With r2SCAN+rVV10, we obtain for AlEt3 adsorbed on chlorinated monoclinic HfO2(-111), with 2.3 terminal Cl and 6.9 bridging Cl per nm² (non-dissociative adsorption, θ = 0.76 nm⁻²) a net QTAIM charge of the adsorbate of 0.02 e and an adsorbate-induced shift of the vacuum level of 0.34 eV.

With HSE06 on r2SCAN geometries, we obtain for a Ga atom (with a share of the trapped electrons; neighbours O at 1.88, 1.92 and 1.97 Å; nearest metal In at 2.64 Å; 1.49 Å from the defect) at an O vacancy (charge 0; the missing O was bonded to 1 In and 2 Ga; nearest metals In at 1.4 Å, Ga at 1.5 Å, Ga at 2.5 Å, In at 3.4 Å and Ga at 3.6 Å) in amorphous In-Ga-O with In:Ga = 1:5 (remark: such values missed their lab check; a learned potential made the glass) a gallium-71 quadrupolar coupling C_Q of -13.3 MHz and a quadrupolar asymmetry parameter ηQ of 0.46.

Calculations on a calcium-for-zirconium substitution paired with a silicon-for-zirconium substitution in monoclinic ZrO2 (charge -1, spin 1/2, about C1 symmetry, nucleus: Zr with 7 O at 2.07 to 2.26 Å, 2.26 Å from the atom with the most spin) with DD-PBE0 on HSE06 geometries (remark: this charge is never the stable one; the isotropic part lacks core polarization) yield a ⁹¹Zr anisotropic hyperfine coupling constant b (A∥ = a + 2b) of -0.39 MHz.

With PBE0-D3(BJ)/SMD//B3LYP-D4, we obtain for the aqueous cleavage of the Si-Si bond of SiH3-SiH3 (a cluster model of silicon) by NH3 (3 further explicit waters, etchant at 1 mol/L, direct path with no adduct) (remark: this method missed its lab check; no saddle was found, so a constrained structure stands in for it) a Gibbs energy of the Si–O bond-forming transition state (TS2) at 25 °C measured from the reactants at infinite separation of 142.8 kJ/mol.